{"compound": "AgLa2Ni", "space_group": "P4/mmm, no. 123", "method": "r²SCAN", "volume-normalised absorption cross-section of a small spherical particle in water over 400–700 nm [μm²/μm³]": 19, "volume-normalised absorption cross-section of a small spherical particle in water over 700–1350 nm [μm²/μm³]": 7.5}